Computed values

We ran HSE12s on the AlSiP3 (001) surface (Pnma) (9.1 Å thin film) and found that its calculated E_g (direct) is 1.061 eV. We ran GGA-PBEsol on TiSiC2 (R3m) and found that its calculated E_g (direct) is 1.080 eV.